Computed values

## silicon interstitial close to the SiO2/Si3N4 interface, position 6.6 Å into a-Si3N4 from interface 2, 4 N nearest neighbours at charge +4, 1 H + 2 N + 1 Si nearest neighbours at charge -2
DFT-HSE06 results
remark: one site in one model; a metastable level; the glass itself may hold the carrier; includes a wider rearrangement of the stack; the defect moves or rebonds away from this site; not converged with the cell's size; its depth differs with its charge; this method missed its lab check
0/-1 CTL referenced to the VBM of amorphous Si3N4: 3.57 eV
EC − Et (0/-1, a-Si3N4): 0.87 eV
0/-1 CTL referenced to the VBM of amorphous SiO2: 5.91 eV
EC − Et (0/-1, a-SiO2): 1.56 eV